Relaxed structures from a DFT study of an O vacancy holding one H in amorphous In-Ga-Zn oxide (In:Ga:Zn = 3:2:1)

They can include metastable forms and reference structures, such as a clean host or a free molecule. Learned potentials proposed many of the starting structures, and made any amorphous part.

A periodic cell (Ga24HIn36O101Zn12, charge +1), relaxed in HSE06:
174
Lattice="13.0773 0 0 0 13.0773 0 0 0 13.0773" pbc="T T T"
O 10.547 0.399 0.036
O 7.248 1.077 0.11
In 1.139 3.914 0.258
O 5.374 6.762 0.398
O 0.904 10.432 0.646
Ga 11.97 1.255 0.722
In 10.582 9.336 0.687
O 3.318 12.494 0.651
In 9.024 5.025 0.835
O 2.967 4.876 0.942
O 12.451 8.204 0.887
In 8.72 12.822 0.871
O 3.325 9.066 0.964
O 2.045 2.184 1.222
O 7.988 10.956 1.323
Zn 7.761 8.371 1.437
O 0.199 0.157 1.524
Ga 1.405 8.861 1.548
O 4.892 1.473 1.671
O 5.554 4.067 1.722
In 6.798 2.352 1.804
O 0.277 4.611 2.053
O 10.491 5.763 2.136
O 7.919 6.516 2.078
In 12.435 6.46 2.109
O 11.55 2.343 2.208
In 3.657 3.139 2.15
O 8.573 3.455 2.175
O 1.458 7.11 2.15
O 10.999 10.822 2.171
O 6.203 9.241 2.268
In 12.948 11.318 2.323
Zn 4.472 12.723 2.28
In 5.998 5.936 2.442
Ga 2.807 5.916 2.501
O 9.574 8.598 2.495
Ga 4.424 8.802 2.517
O 9.189 0.615 2.65
Ga 9.821 2.305 2.838
Zn 1.482 0.715 2.965
O 4.292 7.011 2.981
Ga 7.021 10.774 3.087
O 6.244 12.456 3.054
Ga 12.82 3.334 3.186
O 0.912 9.665 3.153
O 3.055 12.87 3.518
Ga 10.11 10.009 3.589
O 3.371 4.6 3.696
In 9.419 6.804 3.673
O 1.158 2.38 3.816
O 6.769 2.141 3.953
O 3.779 9.646 4.031
O 12.027 7.024 4.13
O 8.698 11.046 4.053
O 0.514 12.211 4.105
O 6.474 5.199 4.394
Zn 9.386 12.901 4.39
Zn 12.945 8.71 4.548
Zn 2.092 10.663 4.537
Ga 6.456 0.442 4.588
O 9.614 2.466 4.637
In 7.897 3.731 4.828
O 12.3 3.765 4.882
O 11.273 9.684 4.946
O 6.392 10.338 4.913
Ga 3.505 0.16 5.241
O 9.52 5.309 5.183
In 4.66 5.671 5.316
O 8.779 8.172 5.349
Ga 4.954 9.371 5.454
O 10.924 13.026 5.523
Ga 1.245 2.493 5.646
In 11.729 5.61 5.625
Ga 12.764 12.677 5.614
O 5.663 7.654 5.665
O 7.907 13.057 5.74
O 5.187 0.091 5.79
O 2.98 1.842 5.753
O 2.93 6.607 5.873
O 1.12 9.406 5.891
In 11.106 2.184 5.996
Zn 7.815 10.978 6
O 2.604 11.869 6.062
O 13.032 1.33 6.254
Ga 7.291 7.951 6.44
In 10.357 8.856 6.628
Zn 2.539 8.228 6.751
O 8.027 3.385 6.95
Zn 2.047 5.426 7.021
O 4.73 4.408 7.112
O 0.131 5.925 7.116
O 4.004 9.564 7.096
O 1.529 3.532 7.151
O 10.858 6.889 7.213
O 9.425 10.714 7.207
O 12.638 11.694 7.158
O 11.106 3.82 7.327
In 9.388 5.254 7.408
In 7.909 1.144 7.494
Ga 0.512 10.116 7.505
In 3.647 2.477 7.571
O 7.805 6.589 7.608
O 7.061 9.428 7.624
Ga 3.4 11.373 7.612
O 10.06 1.249 7.726
In 10.696 12.306 7.677
O 5.934 1.635 8.037
Zn 6.38 3.616 7.963
O 11.997 9.142 8.03
Zn 12.96 4.135 8.081
Ga 12.7 7.342 8.246
O 1.327 8.404 8.348
O 3.357 0.465 8.477
O 1.84 11.007 8.641
O 4.911 11.468 8.683
O 2.437 5.812 8.878
O 7.959 12.659 8.943
Ga 5.151 0.215 9.034
O 5.357 7.327 9.112
In 5.388 9.424 9.096
In 8.298 10.575 9.061
In 10.377 2.743 9.218
In 4.396 5.355 9.2
Ga 7.023 6.618 9.265
O 3.924 3.252 9.428
O 6.516 4.802 9.514
O 9.745 4.783 9.459
O 10.959 11.829 9.748
O 9.629 9.144 9.825
In 1.689 13.033 9.815
H 11.5 0.465 9.854
O 12.34 3.594 9.859
O 12.714 6.557 9.915
Zn 11.389 9.901 9.879
O 8.463 2.399 10.064
In 2.023 9.313 10.124
O 11.333 1.234 10.425
O 6.94 9.884 10.465
O 5.763 0.524 10.716
Ga 0.076 2.09 10.703
In 1.64 5.624 10.726
O 8.037 6.689 10.747
O 13.06 9.465 10.823
In 7.803 0.642 10.864
In 8.188 4.362 10.915
Ga 3.349 2.664 11.031
In 11.335 5.275 10.99
O 4.026 9.235 10.951
Ga 9.19 8.004 11.187
O 1.729 3.541 11.27
O 3.908 5.652 11.284
O 2.037 11.168 11.3
O 2.95 0.872 11.406
O 1.88 7.637 11.613
Ga 10.865 12.341 11.629
O 10.752 7.259 11.832
O 8.787 12.117 11.787
In 12.818 7.656 11.932
O 12.966 12.666 11.884
Ga 0.214 10.877 12.073
O 9.963 4.354 12.193
O 4.638 2.807 12.294
O 0.074 5.515 12.282
In 3.923 7.54 12.261
O 11.299 10.629 12.307
In 7.314 10.592 12.373
O 12.972 2.236 12.603
In 3.643 10.768 12.59
In 5.035 0.675 12.687
O 7.292 4.497 12.739
O 5.536 11.548 12.745
In 5.205 4.747 12.757
O 8.661 8.879 12.79
In 1.658 0.508 13.035

A periodic cell (Ga24HIn36O101Zn12, charge +1), relaxed in r2SCAN:
174
Lattice="13.0773 0 0 0 13.0773 0 0 0 13.0773" pbc="T T T"
O 10.528 0.361 0.102
O 7.232 1.089 0.123
In 1.152 3.999 0.272
O 5.433 6.794 0.42
O 0.931 10.532 0.535
In 10.618 9.373 0.557
O 3.247 12.578 0.655
Ga 11.862 1.219 0.925
In 9.091 5.047 0.857
O 12.657 8.247 0.883
In 8.711 12.828 0.933
O 2.992 4.942 0.999
O 3.274 9.02 0.966
O 2.024 2.264 1.276
O 7.94 10.983 1.343
O 0.226 0.134 1.427
Zn 7.776 8.389 1.431
Ga 1.345 8.85 1.499
O 4.875 1.503 1.706
In 6.804 2.395 1.81
O 5.56 4.103 1.761
O 10.975 10.854 2.044
O 0.268 4.627 2.057
O 7.973 6.535 2.075
In 12.468 6.511 2.131
In 3.66 3.177 2.222
O 8.594 3.486 2.237
O 10.555 5.735 2.171
O 6.182 9.235 2.248
O 1.474 7.138 2.307
In 12.945 11.322 2.255
Zn 4.463 12.739 2.277
O 11.556 2.301 2.39
O 9.622 8.601 2.419
In 6.043 5.984 2.464
Ga 4.407 8.789 2.512
Ga 2.813 5.939 2.585
O 9.178 0.624 2.718
Ga 9.798 2.315 2.945
Zn 1.488 0.699 2.955
O 4.316 7.014 3.033
O 6.233 12.481 3.028
O 0.907 9.708 3.102
Ga 6.996 10.782 3.072
Ga 12.884 3.347 3.218
Ga 10.101 10.037 3.49
O 3.055 12.835 3.528
In 9.477 6.828 3.679
O 1.226 2.373 3.824
O 3.355 4.6 3.773
O 6.746 2.165 3.974
O 3.747 9.65 4.005
O 8.686 11.04 4.026
O 11.977 7.086 4.14
O 0.5 12.248 4.051
O 6.497 5.237 4.412
Zn 9.418 12.856 4.434
Zn 12.937 8.757 4.522
Zn 2.094 10.704 4.478
Ga 6.45 0.445 4.57
O 9.598 2.454 4.738
In 7.907 3.77 4.835
O 12.384 3.767 4.919
O 11.267 9.761 4.867
O 6.345 10.343 4.874
Ga 3.519 0.177 5.248
O 9.569 5.291 5.182
In 4.651 5.676 5.333
O 8.741 8.173 5.293
Ga 4.934 9.327 5.412
O 10.996 13.036 5.508
In 11.791 5.62 5.628
Ga 12.849 12.698 5.622
O 3.06 1.879 5.746
Ga 1.318 2.543 5.664
O 5.664 7.635 5.673
O 7.897 13.038 5.704
O 5.204 0.025 5.804
O 2.878 6.584 5.847
O 1.115 9.449 5.851
In 11.171 2.181 6.013
Zn 7.737 10.957 6.004
O 2.552 11.904 6.044
O 0.043 1.344 6.28
Ga 7.293 7.94 6.451
In 10.306 8.899 6.534
Zn 2.459 8.185 6.73
O 8.075 3.395 6.966
O 3.969 9.503 7.035
O 4.824 4.452 7.125
O 0.138 5.983 7.128
O 9.368 10.758 7.115
O 1.601 3.562 7.182
Zn 2.043 5.484 7.151
O 10.833 6.915 7.154
O 12.714 11.747 7.202
In 7.854 1.17 7.412
O 11.21 3.776 7.385
In 9.452 5.222 7.407
Ga 0.483 10.095 7.49
Ga 3.412 11.271 7.503
In 3.76 2.485 7.586
O 7.868 6.588 7.609
O 7.071 9.457 7.582
In 10.732 12.271 7.63
O 9.991 1.178 7.674
O 11.908 9.204 7.934
O 5.874 1.726 7.99
Zn 6.465 3.674 7.999
Zn 13.027 4.037 8.184
Ga 12.516 7.341 8.22
O 1.193 8.407 8.31
O 3.439 0.49 8.5
O 1.903 10.93 8.622
O 4.821 11.418 8.685
O 2.651 6.197 8.857
O 7.503 12.726 8.889
Ga 5.383 0.116 8.951
In 5.432 9.442 9.099
In 8.381 10.644 9.074
In 10.254 2.568 9.21
In 4.518 5.448 9.159
O 5.506 7.38 9.16
Ga 7.164 6.657 9.297
O 3.834 3.406 9.414
O 9.797 4.683 9.441
O 6.592 4.848 9.54
H 0.459 4.935 9.48
O 10.431 11.528 9.597
O 9.55 8.97 9.753
Zn 11.318 9.721 9.814
In 2.162 12.71 9.906
O 8.305 2.444 10.02
O 12.198 3.061 9.959
O 12.107 6.882 9.955
In 2.031 9.174 10.084
O 6.942 10.005 10.433
O 10.796 0.924 10.576
In 1.809 5.535 10.648
O 5.652 0.501 10.733
In 11.526 5.015 10.813
O 8.12 6.64 10.831
O 13.035 9.525 10.765
In 7.67 0.75 10.932
Ga 3.443 2.729 11.03
In 8.252 4.397 10.95
O 4.022 9.235 10.981
Ga 12.418 1.601 11.074
O 0.38 13.063 11.18
O 4.011 5.661 11.284
Ga 9.162 8.047 11.267
O 2.059 11.093 11.286
O 2.984 0.94 11.368
O 1.879 3.583 11.45
Ga 10.469 12.361 11.389
O 1.863 7.57 11.564
O 8.624 12.149 11.78
In 12.781 7.635 11.872
Ga 0.214 10.99 11.941
O 10.058 4.493 12.172
O 0.049 5.511 12.177
O 11.419 10.987 12.235
O 4.753 2.809 12.283
In 3.945 7.533 12.268
O 10.707 7.785 12.252
In 7.177 10.609 12.401
In 5.001 0.681 12.726
In 3.54 10.747 12.72
O 12.847 2.198 12.763
O 7.362 4.425 12.806
In 5.265 4.763 12.789
O 8.491 8.985 12.768
O 5.432 11.556 12.86
In 1.68 0.72 13.005

A periodic cell (Ga24HIn36O101Zn12, charge +1), relaxed in HSE06:
174
Lattice="13.0773 0 0 0 13.0773 0 0 0 13.0773" pbc="T T T"
O 10.535 0.364 0.104
O 7.228 1.1 0.123
In 1.143 4.007 0.276
O 5.41 6.79 0.402
O 0.911 10.53 0.546
In 10.623 9.377 0.563
O 3.259 12.578 0.642
Ga 11.87 1.219 0.927
In 9.1 5.053 0.854
O 12.671 8.222 0.88
In 8.711 12.858 0.919
O 2.96 4.95 1.008
O 3.268 9.035 0.963
O 2.022 2.277 1.284
O 7.938 11.024 1.327
O 0.233 0.137 1.435
Zn 7.767 8.379 1.427
Ga 1.342 8.848 1.508
O 4.878 1.523 1.687
O 5.569 4.113 1.717
In 6.803 2.409 1.792
O 0.222 4.621 2.04
O 7.952 6.527 2.086
In 12.468 6.512 2.145
O 11.008 10.816 2.054
In 3.671 3.204 2.174
O 8.615 3.459 2.168
O 10.539 5.779 2.163
O 6.18 9.26 2.227
O 1.474 7.141 2.329
In 12.959 11.33 2.263
Zn 4.449 12.772 2.281
O 11.556 2.297 2.388
O 9.607 8.6 2.417
In 6.03 5.968 2.463
Ga 4.413 8.797 2.498
Ga 2.823 5.951 2.586
O 9.204 0.614 2.709
Ga 9.794 2.311 2.934
Zn 1.47 0.725 2.981
O 4.329 7.025 3.005
O 6.218 12.481 3.032
O 0.909 9.716 3.105
Ga 6.995 10.794 3.06
Ga 12.863 3.358 3.229
Ga 10.099 10.023 3.489
O 3.052 12.884 3.538
O 3.397 4.606 3.746
In 9.457 6.828 3.676
O 6.785 2.171 3.94
O 1.198 2.396 3.857
O 3.762 9.637 4.002
O 8.687 11.031 4.012
O 11.989 7.079 4.142
O 0.489 12.254 4.06
O 6.478 5.203 4.402
Zn 9.413 12.847 4.424
Ga 6.462 0.463 4.547
Zn 12.936 8.761 4.522
Zn 2.103 10.674 4.5
O 9.593 2.473 4.721
In 7.902 3.769 4.853
O 12.322 3.787 4.909
O 11.253 9.74 4.869
O 6.347 10.338 4.868
O 9.548 5.303 5.185
Ga 3.528 0.177 5.257
In 4.658 5.654 5.347
O 8.748 8.165 5.306
Ga 4.947 9.309 5.407
O 10.974 13.037 5.52
In 11.78 5.636 5.627
Ga 12.816 12.698 5.62
Ga 1.304 2.52 5.693
O 5.679 7.62 5.667
O 7.894 13.043 5.693
O 5.219 0.102 5.788
O 3.027 1.848 5.809
O 2.9 6.563 5.866
O 1.115 9.437 5.865
In 11.143 2.189 6.011
Zn 7.746 10.949 5.988
O 2.606 11.875 6.041
O 0.001 1.344 6.275
Ga 7.299 7.927 6.459
In 10.309 8.895 6.538
Zn 2.463 8.17 6.742
O 8.066 3.377 6.963
O 3.978 9.482 7.028
O 4.827 4.434 7.134
O 0.124 5.994 7.122
O 9.369 10.751 7.117
O 1.569 3.558 7.187
Zn 2.025 5.471 7.152
O 10.825 6.912 7.152
O 12.695 11.734 7.191
In 7.843 1.15 7.402
O 11.188 3.76 7.39
In 9.457 5.219 7.41
Ga 0.482 10.09 7.496
Ga 3.415 11.231 7.516
In 3.78 2.46 7.609
O 7.868 6.569 7.611
O 7.077 9.437 7.594
In 10.722 12.27 7.632
O 9.974 1.17 7.683
O 11.911 9.192 7.935
O 5.883 1.712 8.013
Zn 6.468 3.663 8.014
Zn 13.007 4.025 8.183
Ga 12.514 7.337 8.229
O 1.197 8.409 8.327
O 3.453 0.475 8.538
O 1.902 10.933 8.629
O 4.833 11.396 8.677
O 2.647 6.158 8.863
O 7.499 12.723 8.886
Ga 5.388 0.095 8.964
In 5.452 9.431 9.114
In 8.383 10.64 9.069
In 10.258 2.554 9.215
In 4.515 5.437 9.158
O 5.507 7.373 9.16
Ga 7.159 6.646 9.294
O 3.833 3.397 9.416
O 9.807 4.669 9.433
H 0.416 4.956 9.492
O 6.592 4.844 9.55
O 10.422 11.531 9.588
O 9.546 8.987 9.762
Zn 11.318 9.725 9.818
In 2.179 12.703 9.933
O 12.191 3.05 9.967
O 12.093 6.888 9.961
O 8.338 2.449 10.066
In 2.022 9.176 10.097
O 6.95 10.024 10.434
O 10.822 0.909 10.568
In 1.804 5.531 10.647
O 5.658 0.498 10.739
In 11.54 5.01 10.8
O 8.136 6.652 10.809
O 13.039 9.524 10.78
In 7.663 0.757 10.925
In 8.283 4.415 10.944
Ga 3.442 2.741 11.04
O 4.012 9.221 10.975
Ga 12.432 1.59 11.075
O 0.404 13.062 11.184
O 4.021 5.657 11.275
Ga 9.158 8.064 11.271
O 2.068 11.085 11.299
O 2.98 0.955 11.386
Ga 10.467 12.362 11.385
O 1.887 3.604 11.464
O 1.862 7.559 11.552
O 8.623 12.176 11.773
In 12.779 7.627 11.872
Ga 0.215 10.988 11.952
O 10.071 4.548 12.166
O 0.051 5.511 12.162
In 3.939 7.523 12.249
O 10.714 7.837 12.243
O 11.42 10.995 12.228
O 4.761 2.823 12.278
In 7.189 10.63 12.399
In 5.005 0.688 12.72
In 5.306 4.776 12.748
In 3.555 10.746 12.717
O 12.858 2.185 12.762
O 7.385 4.468 12.78
O 8.479 8.994 12.77
O 5.433 11.556 12.824
In 1.693 0.727 13.025
